formula	space group	system	method	remark	highest phonon wavenumber at q = 0 (without LO–TO splitting) [cm^-1]
orthorhombic Al₄AsP₃	#38	-	PET-OMat-S+D3(BJ) (machine-learned potential)	without LO-TO splitting	434
tetragonal Ga₇NP₆	#119	-	GFN1-xTB (tight binding)	without LO-TO splitting	381
cubic LiMgHgAs	#216	-	PET-OMat-S (machine-learned potential)	without LO-TO splitting	224
orthorhombic Ta₅Ge	#65	lattice parameters set to Ta₅Sn values	HSE06	without LO-TO splitting	185